Simulation summary

Ca2Ge (dicalcium germanide) in Pnma, #62 by r²SCAN → highest hole effective mass in any crystal direction 1.98 m_0, vertical energy spacing from the valence band edge to the next band below 0.40 eV, minimum energy spacing between the highest and second-highest valence bands near the band edge 0.30 eV, splitting between the spin-up and spin-down valence band maxima 0.00 eV